Task: estimate the r²SCAN on r²SCAN+rVV10 geometries result for intact adsorbed Si2Cl6 on bare (110)-oriented molybdenum surface (areal coverage of 0.89 per square nanometer) (remark: at best metastable, as a reacted form is lower).
Answer: work function of the adsorbate-covered surface 3.73 eV

Task: estimate the r²SCAN on r²SCAN+rVV10 geometries result for intact adsorbed NH on bare RuAl(110) (coverage 1.00 per nm²).
Answer: work function of the adsorbate-covered surface 4.52 eV

Task: estimate the r²SCAN on r²SCAN+rVV10 geometries result for reacted MeSO3H (split into CH3O3S (with no bond to the surface) and H (on O)) on TiN(111) with a mixed O/OH termination (O:OH = 2:1) filling all sites of the next N layer (areal coverage of 1.08 per square nanometer) (remark: an idealized termination; other products may be lower).
Answer: work function of the adsorbate-covered surface 3.97 eV

Q: What does r²SCAN on r²SCAN+rVV10 geometries give for intact adsorbed TiCl4 on bare (0001)-oriented ruthenium surface (areal coverage of 0.99 per square nanometer)?
A: The work function of the adsorbate-covered surface is 4.80 eV.

Task: estimate the r²SCAN on r²SCAN+rVV10 geometries result for reacted RuO4 (split into O3Ru (on Ir) and O (on Ir)) on bare (111)-oriented iridium surface (areal coverage of 0.98 per square nanometer) (remark: other products may be lower).
Answer: work function of the adsorbate-covered surface 5.86 eV

Q: What does r²SCAN on r²SCAN+rVV10 geometries give for reacted ClF (split into F (on Cu) and Cl (on Cu)) on bare (111)-oriented copper surface (areal coverage of 1.14 per square nanometer) (remark: other products may be lower)?
A: The work function of the adsorbate-covered surface is 5.13 eV.

Task: estimate the r²SCAN on r²SCAN+rVV10 geometries result for reacted Sn(NMe2)4 (split into C6H18N3Sn (on Rh) and C2H6N (on Rh)) on bare (111)-oriented rhodium surface (areal coverage of 1.01 per square nanometer) (remark: other products may be lower).
Answer: work function of the adsorbate-covered surface 3.36 eV